DFT results

## pristine Cu(111), reaction Hf(OiPr)4 → C12H27HfO4* + H* (by C-H scission; Hf(OiPr)4 = tetraisopropoxohafnium) at a full inhibitor layer of aniline (bound by aniline → C6H6N* + ½ H2; 5.4 per nm²), supercell area of 1.48 nm²
r2SCAN+rVV10 results
remark: a surface atom is drawn up, over an unknown barrier; an unconfirmed saddle; the inhibitors move aside, over an unknown barrier
dTS(C–H), reacting atoms: 2.09 Å
dTS(H–Cu), reacting atoms: 1.64 Å
dTS(C–Cu), reacting atoms: 9.19 Å

## Ge-Ge bond cleavage by F⁻ in the germanium cluster model GeH(OH)2-GeH3 in water, associative attack at 1 molar etchant, with 3 more water molecules included explicitly
LC-ωPBE-D3(BJ)/SMD//B3LYP-D4 results
remark: this method missed its lab check; the change with temperature is unreliable; ωB97M-V's barriers for Ge and SiGe are far above those from measured etch rates
log10 of the Eyring rate constant per bond (s⁻¹) at 80 °C and 1 M etchant: -8.8

## baddeleyite-type hafnium oxide, interstitial molybdenum
DD-RSH-CAM results
d_min(Mo–O), q = +6: 1.81 Å
d_min(Mo–O), q = +5: 1.86 Å
d_min(Mo–O), q = +4: 1.96 Å
d_min(Mo–O), q = +3: 2.03 Å
d_min(Mo–O), q = +2: 2.04 Å
d_min(Mo–O), q = +1: 2.09 Å

## Ni(Me-amd) adsorbed on Al/Ni-terminated NiAl(110) precovered with 4.9 CN per nm², 1.64 nm² cell, Me-amd: N,N'-dimethylacetamidinate
rev-vdW-DF2 results
nearest-neighbour Ni_ads–Al_surf distance: 2.31 Å
shortest Ni_ads–Ni_surf distance: 2.68 Å
nearest-neighbour N_ads–Ni_surf distance: 2.04 Å
nearest-neighbour N_ads–Al_surf distance: 2.07 Å
r_max(Ni–N), adsorbate-internal bonds: 2.20 Å
r_max(C–N), adsorbate-internal bonds: 1.47 Å